Task: estimate the PBEsol on r²SCAN+rVV10 geometries result for an isolated slab with 8 metal-atom layers built from bulk P42/nmc Hf0.5Zr0.5O2 in the (100) orientation (indexed on a 3.6 × 3.6 × 5.2 Å cell, Hf and Zr in alternate planes, with 1 × (O added as a peroxide) on each face per 37 Å² cell) (remark: not checked against measurements).
Answer: E(parent bulk) − E(monoclinic P21/c bulk) 106.7 meV per cation